With PBE+D3(BJ), we obtain for Bi2Sb2Se3Te2S (space group Pm) an energy relative to the composition-weighted average of Bi2Sb2Se3Te3 and Bi2Sb2Se3S3 in their Pm forms of -15.03 meV per atom.